First-principles data

Task: estimate the MACE-MPA-0 (machine-learned potential) result for SnPdCu (space group No. 139).
Answer: shear modulus (VRH average) 29.73 GPa, Young's modulus E in the Hill approximation 81.44 GPa, stiffness matrix element C11 128.5 GPa, stiffness matrix element C12 89.90 GPa, stiffness matrix element C13 90.61 GPa and stiffness matrix element C33 139.1 GPa

Q: What does MACE-MPA-0 (machine-learned potential) give for Ga2AlIr2Y2 (space group No. 8)?
A: The shear modulus (VRH average) is 47.80 GPa, the Young's modulus E in the Hill approximation is 123.6 GPa, the ω_max(Γ) of the simulation cell is 298.0 cm-1, the ν_VRH is 0.293, the aggregate compressional wave velocity VP is 4.247 km/s and the transverse acoustic velocity vT in polycrystalline form is 2.299 km/s.

Task: estimate the MACE-MPA-0 (machine-learned potential) result for InPt2Mg (space group No. 123).
Answer: shear modulus (VRH average) 47.72 GPa, Young's modulus E in the Hill approximation 127.8 GPa, stiffness matrix element C11 193.5 GPa, stiffness matrix element C12 79.05 GPa, stiffness matrix element C13 118.8 GPa and stiffness matrix element C33 179.4 GPa

Task: estimate the MACE-MPA-0 (machine-learned potential) result for TaTiSi2 (space group Pmc21) (2 + 2 superlattice).
Answer: shear modulus (VRH average) 94.53 GPa, Young's modulus E in the Hill approximation 238.1 GPa, ω_max(Γ) of the simulation cell 412.1 cm-1, ν_VRH 0.259, aggregate compressional wave velocity VP 6.070 km/s and transverse acoustic velocity vT in polycrystalline form 3.460 km/s

Task: estimate the MACE-MPA-0 (machine-learned potential) result for CuIr2Co2Fe3 (space group No. 123) (2 + 2 superlattice).
Answer: shear modulus (VRH average) 51.11 GPa, Young's modulus E in the Hill approximation 141.3 GPa, stiffness matrix element C11 324.3 GPa, stiffness matrix element C12 76.19 GPa, stiffness matrix element C13 200.2 GPa and stiffness matrix element C33 206.0 GPa

Task: estimate the MACE-MPA-0+D3(BJ) (machine-learned potential) result for Cd2Ag2RbCsSe4 (space group No. 115) (1 + 1 superlattice).
Answer: shear modulus (VRH average) 12.58 GPa, Young's modulus E in the Hill approximation 32.45 GPa, ν_VRH 0.290, aggregate compressional wave velocity VP 2.702 km/s, transverse acoustic velocity vT in polycrystalline form 1.469 km/s and Debye temperature ΘD from the average sound velocity 161.1 K

Q: What does SevenNet-l3i5 (machine-learned potential) give for IrRuGaTi (space group No. 166) (2 + 2 superlattice)?
A: The shear modulus (VRH average) is 41.57 GPa, the Young's modulus E in the Hill approximation is 117.8 GPa, the ν_VRH is 0.417, the aggregate compressional wave velocity VP is 4.987 km/s, the transverse acoustic velocity vT in polycrystalline form is 1.877 km/s and the Debye temperature ΘD from the average sound velocity is 260.3 K.

Task: estimate the MACE-MPA-0 (machine-learned potential) result for CuLaSi (space group No. 194).
Answer: shear modulus (VRH average) 31.72 GPa, Young's modulus E in the Hill approximation 81.62 GPa, stiffness matrix element C11 116.9 GPa, stiffness matrix element C12 38.21 GPa, stiffness matrix element C13 47.36 GPa and stiffness matrix element C33 80.10 GPa

Task: estimate the SevenNet-l3i5 (machine-learned potential) result for HgCdOTe (space group No. 81) (2 + 2 superlattice) (remark: doubtful: it relaxed to a cell whose proportions differ from the given one's by over 8%).
Answer: shear modulus (VRH average) 10.79 GPa, Young's modulus E in the Hill approximation 30.49 GPa, ν_VRH 0.414, aggregate compressional wave velocity VP 3.118 km/s, transverse acoustic velocity vT in polycrystalline form 1.196 km/s and Debye temperature ΘD from the average sound velocity 137.9 K

Task: estimate the PET-OMat-S (machine-learned potential) result for CuZr4As (space group No. 124).
Answer: shear modulus (VRH average) 39.22 GPa, Young's modulus E in the Hill approximation 105.3 GPa, stiffness matrix element C11 171.7 GPa, stiffness matrix element C12 85.70 GPa, stiffness matrix element C13 81.64 GPa and stiffness matrix element C33 162.1 GPa

Task: estimate the EAM (force field) result for Cu2Pt3 (space group No. 166).
Answer: shear modulus (VRH average) 54.27 GPa, Young's modulus E in the Hill approximation 148.2 GPa, stiffness matrix element C11 283.6 GPa, stiffness matrix element C12 155.4 GPa, stiffness matrix element C13 128.7 GPa and stiffness matrix element C33 260.0 GPa

Q: What does SevenNet-l3i5 (machine-learned potential) give for GaCdNiCo2CuFe2 (space group No. 115) (2 + 2 superlattice)?
A: The shear modulus (VRH average) is 41.73 GPa, the Young's modulus E in the Hill approximation is 114.2 GPa, the stiffness matrix element C11 is 181.8 GPa, the stiffness matrix element C12 is 107.4 GPa, the stiffness matrix element C13 is 138.9 GPa and the stiffness matrix element C33 is 174.9 GPa.

Q: What does MACE-MPA-0 (machine-learned potential) give for NiIrVSi3 (space group No. 160)?
A: The shear modulus (VRH average) is 46.46 GPa, the Young's modulus E in the Hill approximation is 126.7 GPa, the stiffness matrix element C11 is 198.8 GPa, the stiffness matrix element C12 is 113.6 GPa, the stiffness matrix element C13 is 130.6 GPa and the stiffness matrix element C33 is 258.8 GPa.

Q: What does SevenNet-l3i5 (machine-learned potential) give for NiCuNb (space group No. 74) (1 + 1 superlattice)?
A: The shear modulus (VRH average) is 63.82 GPa, the Young's modulus E in the Hill approximation is 171.6 GPa, the ω_max(Γ) of the simulation cell is 386.2 cm-1, the ν_VRH is 0.344, the aggregate compressional wave velocity VP is 5.513 km/s and the transverse acoustic velocity vT in polycrystalline form is 2.688 km/s.

Task: estimate the PET-OMat-S (machine-learned potential) result for GaCo2BaAs (space group No. 67) (2 + 2 superlattice).
Answer: shear modulus (VRH average) 31.37 GPa, Young's modulus E in the Hill approximation 80.16 GPa, ν_VRH 0.278, aggregate compressional wave velocity VP 3.936 km/s, transverse acoustic velocity vT in polycrystalline form 2.184 km/s and Debye temperature ΘD from the average sound velocity 266.0 K

Task: estimate the r2SCAN+rVV10 result for clausthalite (PbSe).
Answer: shear modulus (VRH average) 30.54 GPa, Young's modulus E in the Hill approximation 77.17 GPa, stiffness matrix element C11 138.4 GPa, stiffness matrix element C12 12.34 GPa, stiffness matrix element C44 17.92 GPa and ν_VRH 0.263
In the lab, it shows a shear modulus of 25.3 GPa (300 K, ultrasonic pulse-echo), a Young's modulus of 65.2 GPa (rock salt, ultrasonic sound velocity), a C11 of 117.8 GPa (cubic, single crystal, 298 K), a C12 of 19.8 GPa (rock salt, 195.8 K), a C44 of 15.91 GPa (298 K) and a Poisson's ratio of 0.27 (polycrystal).

Task: estimate the PET-OMat-S (machine-learned potential) result for NbMoCN (space group P-3m1) (2 + 2 superlattice).
Answer: shear modulus (VRH average) 202.3 GPa, Young's modulus E in the Hill approximation 501.0 GPa, ω_max(Γ) of the simulation cell 698.9 cm-1, ν_VRH 0.238, aggregate compressional wave velocity VP 8.462 km/s and transverse acoustic velocity vT in polycrystalline form 4.961 km/s

Task: estimate the MACE-MPA-0 (machine-learned potential) result for ordered YSn0.5Ge0.5 (space group No. 38) (1 + 1 superlattice).
Answer: shear modulus (VRH average) 44.19 GPa, Young's modulus E in the Hill approximation 109.4 GPa, ω_max(Γ) of the simulation cell 179.5 cm-1, ν_VRH 0.237, aggregate compressional wave velocity VP 4.612 km/s and transverse acoustic velocity vT in polycrystalline form 2.707 km/s

Q: What does PET-OMAD-S (machine-learned potential) give for HfSc3 (space group No. 11)?
A: The shear modulus (VRH average) is 29.29 GPa, the Young's modulus E in the Hill approximation is 74.96 GPa, the ω_max(Γ) of the simulation cell is 201.9 cm-1, the ν_VRH is 0.280, the aggregate compressional wave velocity VP is 4.106 km/s and the transverse acoustic velocity vT in polycrystalline form is 2.271 km/s.

Task: estimate the PET-OMAD-S (machine-learned potential) result for InZrHfMg (space group No. 47) (2 + 2 superlattice).
Answer: shear modulus (VRH average) 36.70 GPa, Young's modulus E in the Hill approximation 95.87 GPa, ν_VRH 0.306, aggregate compressional wave velocity VP 4.017 km/s, transverse acoustic velocity vT in polycrystalline form 2.124 km/s and Debye temperature ΘD from the average sound velocity 256.8 K

Q: What does MEAM (force field) give for Mn10FeCo (space group Cmmm) (1 + 1 superlattice)?
A: The shear modulus (VRH average) is 42.30 GPa, the Young's modulus E in the Hill approximation is 115.6 GPa, the ν_VRH is 0.366, the aggregate compressional wave velocity VP is 5.168 km/s, the transverse acoustic velocity vT in polycrystalline form is 2.373 km/s and the Debye temperature ΘD from the average sound velocity is 345.5 K.

Task: estimate the DFT-PBEsol result for InN (space group No. 216).
Answer: shear modulus (VRH average) 52.75 GPa, Young's modulus E in the Hill approximation 140.0 GPa, stiffness matrix element C11 171.9 GPa, stiffness matrix element C12 116.0 GPa, stiffness matrix element C44 80.58 GPa and ν_VRH 0.327

Task: estimate the PET-OMat-S (machine-learned potential) result for Hf4Ni (space group I4/mmm).
Answer: shear modulus (VRH average) 41.95 GPa, Young's modulus E in the Hill approximation 111.2 GPa, stiffness matrix element C11 173.8 GPa, stiffness matrix element C12 63.27 GPa, stiffness matrix element C13 90.56 GPa and stiffness matrix element C33 121.1 GPa

Q: What does PET-OMat-S (machine-learned potential) give for RuWO4 (space group P-421m) (2 + 2 superlattice)?
A: The shear modulus (VRH average) is 101.9 GPa, the Young's modulus E in the Hill approximation is 267.0 GPa, the ν_VRH is 0.310, the aggregate compressional wave velocity VP is 6.588 km/s, the transverse acoustic velocity vT in polycrystalline form is 3.455 km/s and the Debye temperature ΘD from the average sound velocity is 512.5 K.